A surface W atom (bonded to H and 10 W; level with the adsorbate-free surface's top heavy atom; one of 2 alike) beside intact adsorbed Sn(NMe2)4 on bare W(110) (coverage 0.88 per nm²) was studied in r2SCAN ΔSCF on r2SCAN+rVV10 geometries (remark: its lab check passed, but had no case like this; at best metastable, as a reacted form is lower), where its core-level W 4f7/2 binding energy (from the Fermi level, calibrated to one measured line) equals 31.15 eV, its core-level W 4f7/2 binding-energy shift (relative to the substrate's own line) equals -0.24 eV, its initial-state part of the W 4f7/2 shift (relative to the substrate's own line) equals -0.07 eV and its final-state (screening) part of the W 4f7/2 shift (relative to the substrate's own line) equals -0.17 eV.